Computed values

Crystal; Space group; System; Method; G0W0 electron density-of-states effective mass [m_0]; p-type DOS effective mass m_d* at the G₀W₀ level [m_0]
trigonal YCuTeS; P3m1, trigonal; start: r²SCAN, carriers: both; G₀W₀@r2SCAN, with spin-orbit coupling where it matters, at 300 K; 5.08; 0.36